Calculated properties

r2SCAN+rVV10 run on C24H36N2NiO8 [P1] finished: n(C 2p) per atom summed over filled states = 2.8, mean energy of the filled carbon 2p states measured from the valence band edge = -5.37 eV, n(O 2p) per atom summed over filled states = 4.8, mean energy of the filled oxygen 2p states measured from the valence band edge = -4.46 eV
DFT (r2SCAN) run on La1 Pd6 Pt6 [Immm] finished: interband ε2 at 3 eV = 13, interband ε2 at 5 eV = 5.4
r2SCAN+U run on Mg2 Ni1 O4 [Imma] finished: elastic stiffness C44 = 93.4 GPa, elastic stiffness C55 = 102 GPa, elastic stiffness C66 = 36.9 GPa
r2SCAN+U run on Bi2 Co1 O6 [P4₂/mnm] finished: Vzz(Bi) = 13.5 ×10²¹ V/m², quadrupole asymmetry parameter for bismuth = 0.86, abs(CQ) for Bi = 138 MHz, position of the highest-frequency peak in the bismuth NQR spectrum = 21.6 MHz, Vzz(Co) = -11.2 ×10²¹ V/m², quadrupole asymmetry parameter for cobalt = 0.12
DFT (r2SCAN) run on Bi4 Ni3 Zr3 [I4̄3d] finished: V/N = 20.2 A^3/atom
DFT (r2SCAN) run on CuAsS2 [R-3] finished: electron effective mass for density of states calculations = 4.6 m₀, Nc at 300 K = 2.5e+20 cm^-3, energy difference between the first and second conduction bands = 0.36 eV, valence-band hole effective mass = 1.3 m₀, hole DOS mass mdh = 1.7 m₀, effective density of states for holes at T = 300 K = 5.5e+19 cm^-3
DFT (r2SCAN) run on Al5 Ca2 Ga2 [P4/mmm] finished: width of the energy range where the principal components of Re ε differ in sign = 0.00 eV, mean imaginary part of the interband dielectric function from 800 to 2500 nm = 32
r2SCAN+rVV10 run on Ba8P5H [I-4] finished: hull distance = 7 meV atom⁻¹, cohesive energy = 3.91 eV atom⁻¹, mass density = 4.58 g/cm^3
r2SCAN+rVV10 run on Ag1 Cl4 K2 [P4/mmm] finished: Vzz(Cl) = 14.6 ×10²¹ V/m², quadrupole asymmetry parameter for chlorine = 0.08, abs(CQ) for Cl = 28.9 MHz, position of the highest-frequency peak in the chlorine NQR spectrum = 14.5 MHz
DFT (r2SCAN) run on Ge6 Pr2 Zn3 [Cmcm] finished: shear modulus = 52.2 GPa, tensile modulus = 129 GPa, Poisson ratio (ν) = 0.23, mass density = 6.92 g/cm^3, bulk modulus of elasticity = 80.5 GPa, AU = 0.06
DFT (r2SCAN) run on Pd1 Pt2 Si2 Y1 [P3̄m1] finished: n(Si 3p) per atom summed over filled states = 2.9, silicon 3p band centre (filled states only, Fermi level at zero) = -4.55 eV
r2SCAN+rVV10 run on Cs2 Se4 Sr1 U1 [P2/m] finished: hull distance = 0.0 meV atom⁻¹, cohesive energy = 4.33 eV atom⁻¹, mass density = 5.43 g/cm^3, E_form (SOC) = -1.792 eV atom⁻¹
DFT (r2SCAN) run on Ag4 Bi2 Sr1 [R3̄m] finished: V/N = 24.7 A^3/atom
DFT (r2SCAN) run on As1 O4 Rh1 [Cmmm] finished: average net Bader charge per Rh atom = 1.53 e, average net Bader charge per As atom = 2.79 e, average net Bader charge per O atom = -1.08 e
DFT (r2SCAN) run on As2 Ni3 Zr1 [C2/m] finished: worst-axis resistivity scaling figure of merit ρ0 × λ = 27.4 ×10⁻¹⁶ Ω m²
r2SCAN+rVV10 run on Sn2SbTe [I41/amd] finished: shear modulus = 27.7 GPa, tensile modulus = 70.8 GPa, Poisson ratio (ν) = 0.28, mass density = 6.79 g/cm^3, bulk modulus of elasticity = 53.0 GPa, AU = 2.1
DFT (r2SCAN) run on Ag2 F6 Hg1 Li2 [C2/m] finished: ΔE(VB1–VB2) = 0.07 eV
DFT (r2SCAN) run on Pd3Bi2Sb2 [C2/m] finished: n(Sb 5s) per atom summed over filled states = 1.8, antimony 5s band centre (filled states only, Fermi level at zero) = -9.36 eV, n(Sb 5p) per atom summed over filled states = 3.2, antimony 5p band centre (filled states only, Fermi level at zero) = -3.43 eV
DFT (r2SCAN) run on TaPdP2 [Pnma] finished: CIELAB lightness L* = 76, redness (a*) = 1, b* value = 3, C*ab = 4
r2SCAN shifted to the HSE06 gap run on F6 Np1 Pb1 [Fm3̄m] finished: RI (long-wavelength limit) = 1.46, electronic dielectric constant = 2.13, RI at 589 nm = 1.47, νd = 50, direct absorption edge (α = 1 μm⁻¹) = 6.36 eV, computed absorption threshold measured from the band-gap energy = 2.11 eV
r2SCAN+SOC run on Cr5 Cu1 S8 [F4̄3m] finished: spin magnetization μ₀M = 0.71 T
DFT (r2SCAN) run on ordered ZnIn₀.₅Ga₀.₅ [Cmcm] finished: Zn 3d contribution to N(EF) in states per eV per Zn atom = 0.011, In 5s contribution to N(EF) in states per eV per In atom = 0.15, In 5p contribution to N(EF) in states per eV per In atom = 0.30, Ga 4s contribution to N(EF) in states per eV per Ga atom = 0.076, Ga 4p contribution to N(EF) in states per eV per Ga atom = 0.44
r2SCAN+rVV10 shifted to the HSE06 gap run on Ga1 I4 Na2 Rb1 [P2/m] finished: refractive index n at 7° from [100] (λ = 589 nm) = 2.06, index of refraction along b at a wavelength of 589 nm = 2.07, refractive index at 589 nm for light polarized nearly perpendicular to the ab plane = 2.12
DFT (r2SCAN) run on Al1 Ca6 Ga5 [Cmmm] finished: interband ε2 at 0.5 eV = 7.8, interband ε2 at 0.75 eV = 9.0, interband ε2 at 1 eV = 12, interband ε2 at 1.25 eV = 15, interband ε2 at 1.5 eV = 20, interband ε2 at 2 eV = 12
r2SCAN+rVV10 run on Mo2 S4 Se2 W1 [P6̄m2] finished: effective mass of electrons in the (001) plane = 0.44 m₀
DFT (r2SCAN) run on MgPo(BO3)2 [R-3] finished: abs(CQ) for B = 2.67 MHz, position of the highest-frequency peak in the boron NQR spectrum = 1.33 MHz, Vzz(Po) = -6.80 ×10²¹ V/m², quadrupole asymmetry parameter for polonium = 0.00, Vzz(O) = -7.03 ×10²¹ V/m², quadrupole asymmetry parameter for oxygen = 0.70
DFT (r2SCAN) run on Zr3NiPtAuZn3 [P-6] finished: ⟨V_Bader⟩(Zr) = 14.2 Å³, ⟨V_Bader⟩(Ni) = 18.1 Å³, ⟨V_Bader⟩(Pt) = 24.7 Å³, ⟨V_Bader⟩(Au) = 22.8 Å³, ⟨V_Bader⟩(Zn) = 14.9 Å³
r2SCAN+U+rVV10 run on Cd2 Cl8 Mn1 Pb1 [P2/m] finished: V/N = 25.4 A^3/atom
r2SCAN+U run on CaFeO2 [P-421m] finished: Vzz(Ca) = 1.58 ×10²¹ V/m², quadrupole asymmetry parameter for calcium = 0.26, abs(CQ) for Ca = 1.56 MHz, position of the highest-frequency peak in the calcium NQR spectrum = 0.332 MHz, Vzz(Fe) = -0.65 ×10²¹ V/m², quadrupole asymmetry parameter for iron = 0.00
r2SCAN+rVV10 run on Sb2 Se6 Sn3 [P3̄] finished: ⟨V_Bader⟩(Sn) = 23.9 Å³, ⟨V_Bader⟩(Sb) = 25.2 Å³, ⟨V_Bader⟩(Se) = 33.1 Å³
DFT (r2SCAN) run on Sc5 Se6 [C2/m] finished: width of the energy range where the principal components of Re ε differ in sign = 0.00 eV, mean imaginary part of the interband dielectric function from 800 to 2500 nm = 8.7
DFT (r2SCAN) run on Nd2InGe2 [P4/mbm] finished: average net Bader charge per Nd atom = 1.40 e, average net Bader charge per In atom = -0.37 e, average net Bader charge per Ge atom = -1.21 e